ωB97X-D3(BJ) gives gaseous RuF3(OH)⁻ (quartet, anion of: trifluoro(hydroxo)ruthenium) a shortest Ru-F distance (center to ligand) of 1.892 Å, a longest Ru-F distance (center to ligand) of 1.916 Å, a Ru-O distance of 1.917 Å, a smallest F-Ru-F angle of 91 degrees, a largest F-Ru-F angle of 178 degrees and a smallest F-Ru-O angle of 87 degrees. ωB97X-D3(BJ) gives gaseous RuF6⁺ (quartet, cation of: ruthenium hexafluoride) (remark: a ground state's spin is unsure; the ion may have a lower form) a shortest Ru-F distance (center to ligand) of 1.729 Å, a longest Ru-F distance (center to ligand) of 2.670 Å, a smallest F-Ru-F angle of 67 degrees and a largest F-Ru-F angle of 179 degrees. ωB97X-D3(BJ) gives gaseous RuF3⁺ (triplet, cation of: ruthenium trifluoride) (remark: a ground state's spin is unsure) a shortest Ru-F distance (center to ligand) of 1.741 Å, a longest Ru-F distance (center to ligand) of 1.773 Å, a smallest F-Ru-F angle of 114 degrees and a largest F-Ru-F angle of 133 degrees.